## Al2 La1 Pt3(11-21) in P6/mmm, no. 191
r2SCAN results
vacuum work function: 3.94 eV

## Pt2 Y1 Zn3(20-21) in P6/mmm, no. 191
r2SCAN results
vacuum work function: 3.92 eV

## Os1 Tc1 Ti2(110) in Fm-3m, no. 225
r2SCAN results
vacuum work function: 4.54 eV

## Sc5Te2 in Cmcm, (001) surface
PBEsol results
vacuum work function: 3.29 eV

## Hf7 N8(11-2) in P-1, no. 2
r2SCAN results
vacuum work function: 2.17 eV

## Co1 Ge1 Zr1(201) in Pnma, no. 62
r2SCAN results
vacuum work function: 3.85 eV

## Sr3CuAu2 in Pnma, (001) surface
r2SCAN+rVV10 results
vacuum work function: 2.91 eV

## O6 Sc3 Zr1(30-1) in P21/m, no. 11
r2SCAN+rVV10 results
vacuum work function: 3.37 eV

## LaAl4 in I4/mmm, (110) surface
r2SCAN results
vacuum work function: 3.79 eV

## Hf2NbC2 in C2/c, (11-1) surface
r2SCAN results
vacuum work function: 3.53 eV

## C2 Os1 Y2(010) in Pnma, no. 62
r2SCAN+rVV10 results
vacuum work function: 3.53 eV

## Gd3 Pd4 Si4(114) in Immm, no. 71
r2SCAN+rVV10 results
vacuum work function: 4.01 eV

## As1 La1 Ni2 Sb1(100) in P4/nmm, no. 129, no spin
r2SCAN results
vacuum work function: 3.98 eV

## A15 V3Co(321), no spin
r2SCAN results
vacuum work function: 3.98 eV

## Cu1 Ni1 Sc1(110) in Imma, no. 74, no spin
r2SCAN results
vacuum work function: 3.57 eV

## Er1 P1 Rh1(101) in Pnma, no. 62
r2SCAN results
vacuum work function: 2.92 eV

## L12 Pd3Au(111)
RPBE results
vacuum work function: 5.12 eV

## B4 C1 Er2(112) in Immm, no. 71
r2SCAN results
vacuum work function: 3.15 eV

## Fe4Co in I4/m, (130) surface
r2SCAN results
vacuum work function: 3.89 eV

## ordered Hf0.5Zr2.5Si2(210) in P4/m, no. 83
r2SCAN results
vacuum work function: 3.75 eV

## B4 Ni1(10-17) in R-3m, no. 166, no spin
r2SCAN+rVV10 results
vacuum work function: 5.51 eV

## Chevrel Mo3Se4(11-23)
RPBE results
vacuum work function: 5.13 eV

## Pd6Te in R-3m, (10-17) surface
r2SCAN results
vacuum work function: 4.86 eV

## ordered Mg0.8Hg0.2(121) in I4/m, no. 87
r2SCAN results
vacuum work function: 3.83 eV

## Al1 Ir1 V6(312) in Pm-3, no. 200
r2SCAN results
vacuum work function: 4.03 eV

## Tm13In2 in C2/m, (20-1) surface
r2SCAN results
vacuum work function: 3.11 eV

## Co1 Mn3 Sc2(001) in Cmcm, no. 63
r2SCAN results
vacuum work function: 3.00 eV

## Ti2Cu in I4/mmm, (105) surface
r2SCAN results
vacuum work function: 3.95 eV

## C1 Ca1 Fe2 Si1(110) in Cmcm, no. 63
r2SCAN results
vacuum work function: 2.69 eV

## Pt1 Si2 Zr2(112) in C2/m, no. 12
r2SCAN results
vacuum work function: 4.48 eV

## Ir1 La1 Si1(100) in P213, no. 198
r2SCAN results
vacuum work function: 3.38 eV

## cubic Laves phase YIr2(100)
r2SCAN results
vacuum work function: 3.94 eV